r²SCAN gives SrAg$_{3}$SF in No. 129 a net spin moment of 0.00 μ_B/atom.

r²SCAN predicts that YAlF$_{6}$ in No. 225 has a ρ$_{calc}$ of 3.04 g/cc, an energy relative to competing phases of 43 meV per atom and an E$_{coh}$ of 5.76 eV per atom.

GGA-PBEsol predicts that Cu$_{2}$In$_{3}$Sn in No. 42 has an incompressibility of 77 GPa.

r²SCAN predicts that Ni$_{2}$SnAs in No. 187 has a rigidity modulus of 47 GPa and an E-modulus of 126 GPa.

strained cells' stresses (r2SCAN+rVV10) gives ordered Sn$_{0.2}$Ge$_{0.8}$Te in No. 160 (temperature: 600, bands: hse06, carriers: holes, doping: 19) a longitudinal (P-wave) modulus fed into AMSET of 72 GPa.

HSE06+D3 predicts that ordered AlAs$_{0.5}$P$_{0.5}$ in No. 122 has a net spin moment of 0.00 μ_B/atom.

derived from AMSET without the carriers' screening of phonons (r2SCAN's bands fitted to HSE06's, with spin-orbit coupling), and from the phonons' Boltzmann equation (r2SCAN+rVV10) predicts that AuAlSnTe$_{4}$ in No. 82 (temperature: 300) has a peak p-type ZT at 600 K with the lattice thermal conductivity scaled from 300 K of 0.77.

r²SCAN predicts that Ta$_{3}$V$_{3}$C in No. 227 has a rigidity modulus of 99 GPa and an E-modulus of 260 GPa.

r²SCAN predicts that NaBa4Y2B8O18IBr2 in P42nm has a net spin moment of 0.00 μ_B/atom.

r2SCAN+rVV10 predicts that AgTaTe$_{2}$ in No. 186 has a rigidity modulus of 31 GPa and an E-modulus of 82 GPa.

r²SCAN predicts that TiTaTc2 in Fm-3m has an incompressibility of 244 GPa.

r²SCAN gives Gd2MgSiO6 in P21/c (temperature: 300) a four-phonon scattering rate of heat-carrying phonons normalized to their total rate at room temperature (Boltzmann equation, r2SCAN functional) of 4.1 % and a mean free path above which phonons carry half of the heat at room temperature (Boltzmann transport, r²SCAN) of 88.2 nm.